| compound | case | theory | remark | result |
|---|---|---|---|---|
| a-InGaZnO (In:Ga:Zn = 3:1:1) | In atom (bonded to 5 O; 3.89 Å from the defect) at interstitial H (charge -1; as H on metal; nearest metals Ga at 1.6 Å, Ga at 2.1 Å, Ga at 3.1 Å, In at 3.2 Å and In at 3.2 Å) | DFT (r2SCAN) | not checked against measurements; a learned potential made the glass; usually not the lowest form at this charge; without the cell's charged background, about 0.2 eV higher per unit of positive charge; with the core hole its sign may differ | initial-state In 1s binding-energy shift (relative to its element's mean in the defect-free film) -0.02 eV; initial-state In 1s binding-energy shift (relative to the same atom without the defect) -0.19 eV |
| reactant complex of the gas-phase ligand exchange NiCp2 + AlH3 → NiHCp + AlH2Cp | triplet | ωB97X-D3(BJ) | - | Ni-C distance (bond that the reaction breaks) 2.17 Å; Ni-C Mayer bond order (bond that the reaction breaks) 1.77; Al-H distance (bond that the reaction breaks) 1.59 Å; Al-H Mayer bond order (bond that the reaction breaks) 0.94; Ni-H distance (bond that the reaction forms) 3.43 Å; Ni-H Mayer bond order (bond that the reaction forms) 0.00 |
| transfer of SiCl2 from adsorbed cyclo[C(CH3)(SiCl2)CHCHCHCH] to the Si-terminated (011) face of PtSi (axis order b < a < c) to leave an adsorbed MeCp ligand | - | optB88-vdW//rev-vdW-DF2 | not checked against measurements | reaction energy (each species adsorbed separately) 0.50 eV |
| a-InGaZnO4 (low density, 5.24 g/cc) | O atom (bonded to 2 In and 1 Ga; 2.93 Å from the defect) at interstitial H (charge +1; as a hydroxyl; nearest metals Zn at 2.5 Å, Zn at 2.5 Å, In at 2.8 Å, In at 2.8 Å and Ga at 2.9 Å) | DFT (r2SCAN) | such values missed their lab check; a learned potential made the glass; includes a lasting rearrangement of the glass; the sign means little, as η is near 1 | quadrupole coupling C_Q of ¹⁷O 4.51 MHz; field-gradient asymmetry η 0.90 |
| Si substituting for Ni at the coincidence interface of Si-terminated NiSi2(111) with Ta-terminated WC-type TaN(0001) | one antisite atom per 0.88 nm², matched at 7:12 surface cells, rotated by 10.9°, TaN strained by -1% and -1% | DFT (r2SCAN) | not checked against measurements; an idealized interface, with no sites tried inside the TaN | segregation energy from a substitutional site in bulk NiSi2 (negative if bound) (most stable site) -1.01 eV |
| rutile TiO2 | (101) film at +1% biaxial strain, space group P21/c, the ideal rutile cell's axes, single domain at 0 K and fixed strain | DFT (LDA) | the same calculation in r2SCAN+rVV10 missed its lab check; undoped rutile TiO2 comes out much too soft | permittivity between fields of ±1 MV/cm (normal to the film) 274; polarization induced by 1 MV/cm (normal to the film) 24.22 μC/cm²; energy density stored at 1 MV/cm (normal to the film) 10.16 J/cm³ |
| amorphous HfO2 surface with an OH density of 6.7 nm⁻² | reaction O-H* + HfCl4 → O-HfCl3* + HCl (first ligand exchange), 1.19 nm² cell | r2SCAN+rVV10 | not checked against measurements; one patch of a glass that a learned potential made | adsorption energy before reaction (negative if bound) -2.85 eV; reaction energy (from the separated reactants to the separated products) -1.53 eV; reaction energy (from the separated reactants to the adsorbed products, before desorption) -1.87 eV; desorption energy of the gaseous product 0.34 eV |
| BuNH2 adsorbed on bare Co(0001) | coverage 1.19 per nm², intact | r2SCAN+rVV10 | - | deformation energy of the surface 0.14 eV; deformation energy of the adsorbate 0.06 eV; interaction energy of the deformed adsorbate and surface -1.64 eV; nonlocal dispersion term of the adsorption energy -0.49 eV |